DFT results

tetragonal TaTi₂C₃ (P4/nmm) by HSE → density of states within about 0.4 eV of the Fermi energy 0.187 states/eV per atom
InBP2 (R3m), +2.4% uniaxial strain along [1-100] by PET-OMAD-S (machine-learned potential) → cell volume per atom 17.9 Å³ per atom
TiPt2In (P4/mmm), on the lattice of ScPt2In by GGA-PBEsol → calculated energy band gap 0.00 eV
orthorhombic MgCd₂Zn₃Se₆ (Pmm2) by DD-RSH-CAM → calculated smallest direct gap 2.619 eV
trigonal Sn₂PtSSe₅ (P3m1), under 4 GPa by r2SCAN+rVV10 → cell volume per atom 21.8 Å³ per atom
CaZrO3 (R3c) by GGA-PBEsol → second-order elastic constant C13 98.51 GPa, second-order elastic constant C33 197.5 GPa, second-order elastic constant C44 75.86 GPa, polycrystalline Poisson's ratio ν (Hill average) 0.290, vL (polycrystal) 7.483 km s⁻¹, vt (polycrystal) 4.073 km s⁻¹
Y2Ge2O7 (C2/m) by HSE (remark: doubtful: two programs disagree under PBEsol) → lowest zone-center optical phonon frequency (negative if imaginary) 61.35 cm^-1
tetragonal Sr₂AgAl (P4/mmm) by MACE-MPA-0 (machine-learned potential) → second-order elastic constant C44 22.18 GPa, polycrystalline Poisson's ratio ν (Hill average) 0.228, vL (polycrystal) 3.481 km s⁻¹, vt (polycrystal) 2.067 km s⁻¹, Debye temperature derived from elastic moduli 217.3 K